First-principles data

## SrCuSb [P63/mmc]
PET-OMat-S (machine-learned potential) results
E_form: -0.69 eV/atom

## Mg3Si2 [P4/mbm, #127]
HSE results
remark: doubtful: it includes the strain energy of another functional's geometry
E_form: -0.05 eV/atom

## Hf2SiGeO8 [I-4m2, #119]
SevenNet-0 (machine-learned potential) results
E_form: -2.92 eV/atom

## Cu2HfP2 [P-3m1, #164]
GGA-PBEsol results
E_form: -0.67 eV/atom

## Sc2Se3 [Pnma, #62]
GGA-PBEsol results
E_form: -1.67 eV/atom

## VP2S6 [R3, #146]
r2SCAN+D3(BJ) results
E_form: -0.56 eV/atom

## IrCo3Ni2 [P3m1, #156]
PET-OMat-S (machine-learned potential) results
E_form: 0.05 eV/atom

## CdI2 [P-3m1, #164], 2D form, thickness 1 layer
PBEsol+D3(BJ) results
remark: doubtful: it includes the strain energy of another functional's geometry
E_form: -0.82 eV/atom

## Sr6Te4SSe [C2/m, #12]
HSE results
E_form: -2.03 eV/atom

## Ba2PtGa [R3m, #160]
GGA-PBEsol results
E_form: -0.64 eV/atom

## UN2 [Fm-3m, #225]
GGA-PBEsol results
E_form: -1.44 eV/atom

## Sr2Pb4I11Br [Pm, #6]
PET-OMat-S (machine-learned potential) results
remark: doubtful: it includes the strain energy of another functional's geometry
E_form: -1.17 eV/atom

## VWCr2 [Fm-3m, #225]
GGA-PBEsol results
E_form: -0.06 eV/atom

## ordered Mn2Ga0.5Al2.5 [C2/m, #12]
MACE-MPA-0 (machine-learned potential) results
E_form: -0.21 eV/atom

## Ag2Sb2Se5S [Cm, #8]
r²SCAN results
E_form: -0.15 eV/atom

## Sr2Pt2Pd2P3 [I-4m2, #119]
HSE results
remark: doubtful: it includes the strain energy of another functional's geometry
E_form: -1.08 eV/atom